Simulation summary

| Crystal | Case | Functional | Result |
|---|---|---|---|
| HfO<sub>2</sub> in the antipolar Pbca structure, dual-substituted on the cation sublattice with 3.12% La and 3.12% Ta | stress-free, Hf<sub>30</sub>LaTaO<sub>64</sub> SQS supercell, one configuration | r²SCAN+rVV10 | effective coordination number of La 6.9; mean bond length at La sites 2.366 Å; effective coordination number of Hf 6.8; mean bond length at Hf sites 2.135 Å; effective coordination number of Ta 6.7; mean bond length at Ta sites 2.049 Å |
| tetragonal (P42/nmc) ZrO2 with La on 6.25% of the cation sites and W on 3.12% of the cation sites | stress-free, one quasi-random Zr29La2WO64 cell | r²SCAN+rVV10 | effective coordination number of La 7.8; mean bond length at La sites 2.415 Å; effective coordination number of Zr 6.6; mean bond length at Zr sites 2.153 Å; effective coordination number of W 4.4; mean bond length at W sites 1.840 Å |